We ran HSE06 on C2 Li1 Lu1 N4 (C2/m) and found that its theoretical Eg is 4.4 eV.

We ran r2SCAN on LiRh2Sn (F-43m) and found that its density is 9.19 g/cc, its signed distance to the hull of all other phases (positive above) is 293 meV atom⁻¹ and its total density of states (TDOS) at EF is 0.91 per eV per atom.